HSE06 ΔSCF on r²SCAN geometries run on low-density a-InGaZnO₄ model with ρ = 5.24 g·cm⁻³, Ga atom (neighbours O at 1.89, 1.92 and 2.02 Å; H at 1.53 Å; nearest metal In at 3.04 Å; 1.53 Å from the defect) at interstitial H (charge -1; as H on metal; nearest metals Ga at 1.5 Å, Ga at 2.8 Å, Zn at 3.0 Å, Ga at 3.1 Å and Zn at 3.7 Å) (remark: not checked against measurements; a learned potential made the glass; usually not the lowest form at this charge; without the cell's charged background, about 0.2 eV higher per unit of positive charge) finished: Ga 2p core-level binding energy shift relative to the Ga average in the defect-free film = 0.14 eV
r²SCAN ΔSCF run on amorphous Ga2O3, Ga atom (neighbours O at 1.85, 1.85 and 1.86 Å; H at 1.57 Å; nearest metal Ga at 3.06 Å; 1.57 Å from the defect) at an O vacancy holding one H (charge +1; as H on metal; the missing O was bonded to 4 Ga; nearest metals Ga at 1.8 Å, Ga at 2.1 Å, Ga at 2.2 Å, Ga at 2.3 Å and Ga at 3.4 Å) (remark: not checked against measurements; a learned potential made the glass; without the cell's charged background, about 0.2 eV higher per unit of positive charge) finished: Ga 2p core-level binding energy shift relative to the Ga average in the defect-free film = -0.01 eV